First-principles data

NbRu3 (P63/mmc) by HISS → volume 14.1 Å³ per atom
NaBiHf2O6 (Imm2) by vdW-DF3-opt1 → volume 13.1 Å³ per atom
Pb2SeTe (P4/nmm), +0.8% biaxial strain in the (001) plane by GFN1-xTB (tight binding) → volume 28.6 Å³ per atom
Cs2MoF5 (P4/mmm) by HISS (remark: not the ground state) → volume 23.4 Å³ per atom